Calculated properties

[r2SCAN+rVV10] substrate-free HfO2 film with a thickness of 6 cation layers, cut parallel to the (001) plane of the polar Pca21 crystal, polar axis c, 1×2 cell, with 2 × (OH⁻ added on the positive face and H⁺ added on the negative face), doped with 2 N for O and 1 O vacancy per 52 Å² cell, dopants in the outermost cation layer at the polarization's negative face (remark: not checked against measurements): mean number of cations bound to N = 4, average bond length around nitrogen = 2.170 Å, average q_Bader(N) = -1.74 e, mean number of cations bound to NH2 = 2, mean bond length of NH2 = 2.31 Å, mean Bader charge of NH2 = -0.61 e